Simulation summary

Compound & Space group & Functional & Remark & Result \\
\hline
La3VO5(OH)3 & P21/m, no. 11 & r2SCAN+U+rVV10 & the magnetic order is undecided & max. atomic moment 0.72 Bohr magnetons; saturation magnetisation μ_0M_s 0.06 T; energy of the lowest non-ferromagnetic order relative to the ferromagnetic state 0.0 meV per magnetic atom \\
Rh4Sn3Sb6Se3 & R3, no. 146 & r2SCAN+rVV10 & - & theoretical density 7.58 g cm⁻³; energy relative to competing phases 110 meV per atom; cohesive energy per atom 4.08 eV/atom \\